First-principles data

Task: estimate the hybrid DFT (HSE06) result for a Si dangling bond (backed by two Si and one O) with added H near the interface of HfO2/SiO2 on Si(001) (model 2) (0.6 Å into the Si from interface 4, the lower (001) face of Si against SiO2) (remark: one site in one model; shallow levels aren't counted; a lower structure may be missing).
Answer: q for all EF within the Si band gap 0.00 e

Task: estimate the HISS result for an O vacancy near the interface of HfO2 on Si(001) (5.2 Å into the amorphous HfO2 from interface 2, the lower (001) face of Si against HfO2, at a site bonded to 3 Hf) (remark: one site in one model; shallow levels aren't counted; the defect moves or rebonds away from this site; a nearby site is lower; a lower structure may be missing).
Answer: q for all EF within the Si band gap 2 e

Q: What does HISS give for a Si dangling bond (backed by three Si) with added F near the interface of SiO2 on Si(001) (model 3) (0.9 Å into the Si from interface 2) (remark: one site in one model; shallow levels aren't counted; a lower structure may be missing)?
A: The q for all EF within the Si band gap is 0.00 e.

Q: What does DFT (r2SCAN) give for substitutional N on the Si site with added H near the Al₂O₃/Si(001) interface (3.5 Å into the Si from interface 1, the upper (001) face of Si against Al2O3) (remark: one site in one model; shallow levels aren't counted; the passivant doesn't stay bonded at the defect)?
A: The q for all EF within the Si band gap is 0.00 e.

Q: What does DFT (r2SCAN) give for a V_N–S complex near the Si(001)/Si₃N₄ interface (0.1 Å into the Si from interface 1) (remark: one site in one model; shallow levels aren't counted)?
A: The q for all EF within the Si band gap is 1 e.

Task: estimate the DFT (r2SCAN) result for H interstitial near the Si₄O₅N₂–Si(001) interface (0.1 Å into the Si from interface 1, bonded to 1 N at charge +1, bonded to 1 Si at charge -1) (remark: one site in one model; shallow levels aren't counted).
Answer: q for all EF within the Si band gap 1 e

Q: What does hybrid DFT (HSE06) give for oxygen vacancy (V_O) in the vicinity of the Si₂N₂O/Si(001) interface (0.5 Å into the amorphous Si2N2O from interface 2, at a site bonded to 2 Si) (remark: one site in one model; shallow levels aren't counted)?
A: The q for all EF within the Si band gap is 0.00 e.